DFT results

Formula	System	Method	Remark	Result
the aqueous equilibrium [WO2F3(H2O)]⁻ ⇌ [WO2F3(OH)]²⁻ + H⁺	-	ωB97M-V/SMD//B3LYP-D4 with no outer waters and a literature proton hydration energy	this method missed its lab check; the method's mean absolute error on like measurements is 4.1 log units	−log₁₀ Ka (T = 25 °C) 6.4; ΔrG° at 25 °C 36.3 kJ mol⁻¹
the aqueous equilibrium [Co(C2H4NO2)(H2O)4]⁺ ⇌ [Co(C2H4NO2)(OH)(H2O)3] + H⁺	ligand, in any protonation state: glycinate	ωB97M-V/SMD//B3LYP-D4 with 12 explicit outer waters	this method missed its lab check; the method's mean absolute error on like measurements is 1.6 log units	−log₁₀ Ka (T = 25 °C) 9.0; ΔrG° at 25 °C 51.4 kJ mol⁻¹
[Al(C₂O₄)(H₂O)₄]⁺(aq) = [Al(C₂O₄)(OH)(H₂O)₃](aq) + H⁺(aq)	ligand, in any protonation state: oxalate	r2SCAN-D4/SMD//B3LYP-D4 with 12 explicit outer waters	the same calculation in ωB97M-V/SMD missed its lab check; the method's mean absolute error on like measurements is 2.6 log units	−log₁₀ Ka (T = 25 °C) 6.9
aqueous-phase deprotonation reaction [MoCl(H₂O)₅]²⁺ → [MoCl(OH)(H₂O)₄]⁺ + H⁺	-	r2SCAN-D4/SMD//B3LYP-D4 with no outer waters and a literature proton hydration energy	the same calculation in ωB97M-V/SMD missed its lab check; the method's mean absolute error on like measurements is 4.0 log units	−log₁₀ Ka (T = 25 °C) -0.1
[MoO(OH)₄]⁻ + H₂O = [MoO(OH)₅]²⁻ + H⁺ (aqueous)	-	r2SCAN-D4/SMD//B3LYP-D4 with 12 explicit outer waters	the same calculation in ωB97M-V/SMD missed its lab check; the method's mean absolute error on like measurements is 2.6 log units	−log₁₀ Ka (T = 25 °C) 12.8
the aqueous equilibrium [MoO2(O2)(H2O)2] ⇌ [MoO2(O2)(OH)]⁻ + H2O + H⁺	ligand, in any protonation state: peroxide	LC-ωPBE-D3(BJ)/SMD//B3LYP-D4 with no outer waters and a literature proton hydration energy	the same calculation in ωB97M-V/SMD missed its lab check; the method's mean absolute error on like measurements is 4.1 log units	−log₁₀ Ka (T = 25 °C) -4.1
aqueous-phase deprotonation reaction [Co(OH)(H₂O)₅]²⁺ → [Co(OH)₂(H₂O)₄]⁺ + H⁺	-	ωB97M-V/SMD//B3LYP-D4 with no outer waters and a literature proton hydration energy	this method missed its lab check; the method's mean absolute error on like measurements is 4.1 log units	−log₁₀ Ka (T = 25 °C) -0.9; ΔrG° at 25 °C -5.3 kJ mol⁻¹
loss of H⁺ and H₂O from [Ni(C₂HO₄)(H₂O)₅]⁺ to give [Ni(C₂O₄)(H₂O)₄] in water	ligand, in any protonation state: oxalate	PBE0-D3(BJ)/SMD//B3LYP-D4 with no outer waters and a literature proton hydration energy	the same calculation in ωB97M-V/SMD missed its lab check; the method's mean absolute error on like measurements is 4.1 log units	−log₁₀ Ka (T = 25 °C) -0.4
dissociation of aqueous [Ta(C₆H₄O₂)(OH)₃(H₂O)] into H⁺ and [TaO(C₆H₄O₂)(OH)₂(H₂O)]⁻	ligand, in any protonation state: catecholate	ωB97M-V/SMD//B3LYP-D4 with no outer waters and a literature proton hydration energy	this method missed its lab check; the method's mean absolute error on like measurements is 4.1 log units	−log₁₀ Ka (T = 25 °C) 3.9; ΔrG° at 25 °C 22.4 kJ mol⁻¹
dissociation equilibrium [Mn(NH₃)₂(H₂O)₄]²⁺ ⇄ H⁺ + [Mn(NH₃)₂(OH)(H₂O)₂]⁺ + H₂O in aqueous medium	-	r2SCAN-D4/SMD//B3LYP-D4 with no outer waters and a literature proton hydration energy	the same calculation in ωB97M-V/SMD missed its lab check; the method's mean absolute error on like measurements is 4.0 log units	−log₁₀ Ka (T = 25 °C) 11.8
the aqueous equilibrium [Ru(C5H7O2)(H2O)4]²⁺ ⇌ [Ru(C5H7O2)(OH)(H2O)3]⁺ + H⁺	ligand, in any protonation state: acetylacetonate	ωB97M-V/SMD//B3LYP-D4 with 12 explicit outer waters	this method missed its lab check; the method's mean absolute error on like measurements is 1.6 log units	−log₁₀ Ka (T = 25 °C) 1.7; ΔrG° at 25 °C 10.0 kJ mol⁻¹
aqueous deprotonation step [CoF₄(H₂O)₂]⁻ → [CoF₄(OH)(H₂O)]²⁻ + H⁺	-	PBE0-D3(BJ)/SMD//B3LYP-D4 with 12 explicit outer waters	the same calculation in ωB97M-V/SMD missed its lab check; the method's mean absolute error on like measurements is 2.2 log units	−log₁₀ Ka (T = 25 °C) 7.1
loss of H⁺ and H₂O from [Ni(C₂H₇O₇P₂)(H₂O)₅]⁺ to give [Ni(C₂H₆O₇P₂)(H₂O)₄] in water	ligand, in any protonation state: 1-hydroxyethane-1,1-diphosphonate	PBE0-D3(BJ)/SMD//B3LYP-D4 with 12 explicit outer waters	the same calculation in ωB97M-V/SMD missed its lab check; the method's mean absolute error on like measurements is 2.2 log units	−log₁₀ Ka (T = 25 °C) -2.7
aqueous-phase deprotonation reaction [In(HO₂)(H₂O)₅]²⁺ → [In(HO₂)(OH)(H₂O)₄]⁺ + H⁺	ligand, in any protonation state: peroxide	PBE0-D3(BJ)/SMD//B3LYP-D4 with 12 explicit outer waters	the same calculation in ωB97M-V/SMD missed its lab check; the method's mean absolute error on like measurements is 2.2 log units	−log₁₀ Ka (T = 25 °C) 4.3
dissociation of aqueous [SnF₂(H₂O)] into H⁺ and [SnF₂(OH)]⁻	-	ωB97M-V/SMD//B3LYP-D4 with 12 explicit outer waters plus a DLPNO-CCSD(T) correction found without them	the same calculation in ωB97M-V/SMD missed its lab check; the method's mean absolute error on like measurements is 1.9 log units	−log₁₀ Ka (T = 25 °C) 5.8
dissociation of aqueous [MoO₂(C₆H₇O₇)(OH)] into H⁺ and [MoO₂(C₆H₆O₇)(OH)]⁻	ligand, in any protonation state: citrate	LC-ωPBE-D3(BJ)/SMD//B3LYP-D4 with no outer waters and a literature proton hydration energy	the same calculation in ωB97M-V/SMD missed its lab check; the method's mean absolute error on like measurements is 4.1 log units	−log₁₀ Ka (T = 25 °C) -2.4
H⁺ release by C₄H₁₄N₃⁺ in water to form its conjugate base C₄H₁₃N₃	ligand, in any protonation state: diethylenetriamine	ωB97M-V/C-PCM//B3LYP-D4 with no outer waters and a literature proton hydration energy	the same calculation in ωB97M-V/SMD missed its lab check	−log₁₀ Ka (T = 25 °C) 9.5
aqueous equilibrium [Sc(H2O)7]³⁺ ⇌ [Sc(OH)(H2O)5]²⁺ + H2O + H⁺	-	PBE0-D3(BJ)/SMD//B3LYP-D4 with no outer waters and a literature proton hydration energy	the same calculation in ωB97M-V/SMD missed its lab check; the method's mean absolute error on like measurements is 4.1 log units	−log₁₀ Ka (T = 25 °C) -1.2
dissociation of aqueous [NbO(C₃H₂O₄)(OH)(H₂O)₂] into H⁺ and [NbO(C₃H₂O₄)(OH)₂(H₂O)]⁻	ligand, in any protonation state: malonate	DLPNO-CCSD(T)/CBS//B3LYP-D4 plus ωB97M-V/SMD solvation with no outer waters and a literature proton hydration energy	the same calculation in ωB97M-V/SMD missed its lab check; the method's mean absolute error on like measurements is 4.4 log units	−log₁₀ Ka (T = 25 °C) 0.0
ionization of aqueous C₂H₄O₂ to C₂H₃O₂⁻ and H⁺	ligand, in any protonation state: acetate	DLPNO-CCSD(T)/CBS//B3LYP-D4 plus ωB97M-V/SMD solvation with no outer waters and a literature proton hydration energy	the same calculation in ωB97M-V/SMD missed its lab check; the method's mean absolute error on like measurements is 3.2 log units	−log₁₀ Ka (T = 25 °C) 9.0
the aqueous equilibrium [Y(HO2)2(H2O)5]⁺ ⇌ [Y(HO2)2(OH)(H2O)3] + H2O + H⁺	ligand, in any protonation state: peroxide	DLPNO-CCSD(T)/CBS//B3LYP-D4 plus ωB97M-V/SMD solvation with no outer waters and a literature proton hydration energy	the same calculation in ωB97M-V/SMD missed its lab check; the method's mean absolute error on like measurements is 4.4 log units	−log₁₀ Ka (T = 25 °C) 10.9
dissociation of aqueous [RuF₃(H₂O)₃] into H⁺ and [RuF₃(OH)(H₂O)₂]⁻	-	PBE0-D3(BJ)/SMD//B3LYP-D4 with no outer waters and a literature proton hydration energy	the same calculation in ωB97M-V/SMD missed its lab check; the method's mean absolute error on like measurements is 4.1 log units	−log₁₀ Ka (T = 25 °C) 7.7
dissociation of [Cu(C₄H₅O₆)(H₂O)₅]⁺ into [Cu(C₄H₄O₆)(H₂O)₃], 2 H₂O and H⁺ in aqueous solution	ligand, in any protonation state: L-tartrate	LC-ωPBE-D3(BJ)/SMD//B3LYP-D4 with no outer waters and a literature proton hydration energy	the same calculation in ωB97M-V/SMD missed its lab check; the method's mean absolute error on like measurements is 4.1 log units	−log₁₀ Ka (T = 25 °C) -2.4
aqueous deprotonation step [TeO(HO₂)(OH)₄]⁻ → [TeO₂(HO₂)(OH)₃]²⁻ + H⁺	ligand, in any protonation state: peroxide	DLPNO-CCSD(T)/CBS//B3LYP-D4 plus ωB97M-V/SMD solvation with no outer waters and a literature proton hydration energy	the same calculation in ωB97M-V/SMD missed its lab check; the method's mean absolute error on like measurements is 4.4 log units	−log₁₀ Ka (T = 25 °C) 12.4
acid dissociation C₄H₅O₄⁻ ⇌ C₄H₄O₄²⁻ + H⁺ in aqueous solution	ligand, in any protonation state: succinate	PBE0-D3(BJ)/SMD//B3LYP-D4 with no outer waters and a literature proton hydration energy	the same calculation in ωB97M-V/SMD missed its lab check; the method's mean absolute error on like measurements is 3.8 log units	−log₁₀ Ka (T = 25 °C) 10.3
reaction [CeCl(H₂O)₇]³⁺ ⇌ [CeCl(OH)(H₂O)₆]²⁺ + H⁺ in aqueous solution	-	LC-ωPBE-D3(BJ)/SMD//B3LYP-D4 with no outer waters and a literature proton hydration energy	the same calculation in ωB97M-V/SMD missed its lab check; the method's mean absolute error on like measurements is 4.1 log units	−log₁₀ Ka (T = 25 °C) -7.6
ionization of aqueous CH₄S to CH₃S⁻ and H⁺	ligand, in any protonation state: methanethiolate	ωB97M-V/SMD//B3LYP-D4 with no outer waters and a literature proton hydration energy	this method missed its lab check; the method's mean absolute error on like measurements is 3.0 log units	−log₁₀ Ka (T = 25 °C) 19.1; ΔrG° at 25 °C 108.9 kJ mol⁻¹
reaction [Fe(C₆H₅N₃)(H₂O)₅]³⁺ ⇌ [Fe(C₆H₅N₃)(OH)(H₂O)₄]²⁺ + H⁺ in aqueous solution	ligand, in any protonation state: benzotriazole	PBE0-D3(BJ)/SMD//B3LYP-D4 with 12 explicit outer waters	the same calculation in ωB97M-V/SMD missed its lab check; the method's mean absolute error on like measurements is 2.2 log units; a structure keeps a stray imaginary mode	−log₁₀ Ka (T = 25 °C) 0.7
aqueous equilibrium C6H6O7²⁻ ⇌ C6H5O7³⁻ + H⁺	ligand, in any protonation state: citrate	ωB97M-V/SMD//B3LYP-D4 with no outer waters and a literature proton hydration energy	this method missed its lab check; the method's mean absolute error on like measurements is 3.0 log units	−log₁₀ Ka (T = 25 °C) 10.8; ΔrG° at 25 °C 61.8 kJ mol⁻¹
dissociation of [BiF₂(H₂O)₅]⁺ into [BiF₂(OH)(H₂O)₂], 2 H₂O and H⁺ in aqueous solution	-	PBE0-D3(BJ)/SMD//B3LYP-D4 with 12 explicit outer waters	the same calculation in ωB97M-V/SMD missed its lab check; the method's mean absolute error on like measurements is 2.2 log units	−log₁₀ Ka (T = 25 °C) 1.3
loss of H⁺ and H₂O from [Cr(OH)(H₂O)₄]⁺ to give [Cr(OH)₂(H₂O)₂] in water	-	ωB97M-V/SMD//B3LYP-D4 with 12 explicit outer waters	this method missed its lab check; the method's mean absolute error on like measurements is 1.6 log units	−log₁₀ Ka (T = 25 °C) 7.9; ΔrG° at 25 °C 45.2 kJ mol⁻¹
the aqueous equilibrium [Co(C3H3O4)(H2O)5]⁺ ⇌ [Co(C3H2O4)(H2O)4] + H2O + H⁺	ligand, in any protonation state: malonate	r2SCAN-D4/SMD//B3LYP-D4 with 12 explicit outer waters	the same calculation in ωB97M-V/SMD missed its lab check; the method's mean absolute error on like measurements is 2.6 log units	−log₁₀ Ka (T = 25 °C) -1.2